First-principles data

## Ir2ClBr5 [No. 38]
HSE06 results
calculated band gap: 2.5 eV